DFT results

We ran PBE0-D3(BJ)/SMD//B3LYP-D4 on the oxidative attack of aqueous H2O2, together with HF, on the Ge–Si bond of the SiGe model cluster Ge(SiH3)(OH)2-SiH3 (3 additional explicit water molecules, 1 M preassociated etchant, stepwise oxidation) (remark: this method missed its lab check; the change with temperature is unreliable; ωB97M-V's barriers for Ge and SiGe are far above those from measured etch rates) and found that its log10 of the reaction rate per bond in 1/s from the Eyring equation at 80 °C with the preassociated etchant complex at 1 M is 2.9.
We ran PBE0-D3(BJ)/SMD//B3LYP-D4 on Si nitride Si-N bond cleavage by HF + H3O⁺ (Si(NHSiH3)2(NH2)-NHSiH3 cluster, water as solvent) (associative route in 1 M pre-associated etchant with 3 extra explicit solvent waters) (remark: this method missed its lab check; the change with temperature is unreliable; probably overstates the barrier, as another protonated group would leave first; ωB97M-V's Si-N barriers are far below those from measured etch rates) and found that its log10 of the reaction rate per bond in 1/s from the Eyring equation at 80 °C with the preassociated etchant complex at 1 M is 8.1.
When the aqueous cleavage of the As-O bond of As(OH)2-OAs(OH)2 (a cluster model of the native oxide of a III-V compound of As) by H3PO4 (direct reaction in 1 M etchant without forming an adduct, 3 extra explicit solvent waters) is calculated with ωB97M-V/C-PCM//B3LYP-D4 (remark: this method missed its lab check; the change with temperature is unreliable), the log10(k_Eyring/s⁻¹) per bond at 80 °C with 1 mol/L etchant is 2.5 and the log10(k_Eyring/s⁻¹) per bond at 160 °C with 1 mol/L etchant is 2.4.
When the wet-chemical oxidation of the germanium–silicon bond in GeH(SiH3)F–SiH3 (SiGe cluster model) by aqueous peracetic acid (3 extra explicit H2O, [etchant] = 1 M, multistep oxidation pathway) is calculated with ωB97M-V/C-PCM//B3LYP-D4 (remark: this method missed its lab check; the change with temperature is unreliable; ωB97M-V's barriers for Ge and SiGe are far above those from measured etch rates), the log10(k_Eyring/s⁻¹) per bond at 80 °C with 1 mol/L etchant is -2.8.